Simulation summary

unsupported 6-cation-layer HfO2 (010) slab cleaved from the monoclinic P21/c phase, with 1 H2O taken up on each face per 26 Å² cell
functional: r2SCAN on r2SCAN+rVV10 geometries
remark: the same calculation in r2SCAN+rVV10 missed its lab check
surface energy (mean of both faces, relative to the crystal and free H2O at 0 K): 0.69 J/m2
energy change from the bare film (per H2O taken up, negative if favorable): -1.444 eV

free-standing ZrO2 slab (parent phase: polar orthorhombic Pca21, orientation: (111), cation layers: 3), polar axis c, 1×2 cell, with 1 × (O²⁻ added on the positive face and O²⁻ taken off on the negative face) per 92 Å² cell
functional: HSE06 on r2SCAN+rVV10 geometries
remark: not checked against measurements
surface energy (mean of both faces): 1.17 J/m2
energy relative to the bulk monoclinic (P21/c) phase: 618.9 meV per cation
energy of the crystal that it was cut from relative to the bulk monoclinic (P21/c) phase: 62.7 meV per cation
energy change from the bare film (per pair of charges put on the faces, negative if favorable): -0.260 eV
vacuum level at the polarization's positive face minus that at its negative face: 0.15 eV
change in ionisation energy from the bare film (from the bulk band edge, mean of both faces): -0.14 eV

unsupported 6-cation-layer Hf0.5Zr0.5O2 (001) slab cleaved from the monoclinic P21/c phase, Hf and Zr in alternate planes, 2×1 cell, bare
functional: LDA on r2SCAN+rVV10 geometries
remark: not checked against measurements
surface energy (mean of both faces): 1.89 J/m2
energy relative to the bulk monoclinic (P21/c) phase: 523.8 meV per cation
energy of the crystal that it was cut from relative to the bulk monoclinic (P21/c) phase: 0.3 meV per cation
magnitude of the difference between its faces' vacuum levels: 0.43 eV

freestanding (100)-oriented film of rocksalt AlN (Fm-3m, 5 cation layers thick), bare
functional: PBEsol on r2SCAN+rVV10 geometries
remark: not checked against measurements
surface energy (mean of both faces): 1.51 J/m2
energy relative to the bulk wurtzite (P63mc) phase: 513.8 meV per cation
energy of the crystal that it was cut from relative to the bulk wurtzite (P63mc) phase: 207.2 meV per cation
magnitude of the difference between its faces' vacuum levels: 0.00 eV